DFT results

crystal  system  method  remark  ⁹¹Zr principal hyperfine coupling constant of smallest magnitude [MHz]  ⁹¹Zr principal hyperfine coupling constant of intermediate magnitude [MHz]  largest-magnitude principal value of the ⁹¹Zr hyperfine tensor [MHz]
monoclinic ZrO<sub>2</sub>  Cl on the O site paired with Mg on the Zr site (Cl<sub>O</sub>–Mg<sub>Zr</sub>), charge 0, spin 1/2, on the O site with 3 Zr at a mean 2.09 Å, about C1 symmetry, nucleus: Zr with 7 O at 2.05 to 2.33 Å, 2.15 Å from the atom with the most spin  hybrid DFT (HSE06)  this charge is never the stable one; the isotropic part is numerically unsure by about 3 MHz; the isotropic part lacks core polarization  9.86  10.5  11.8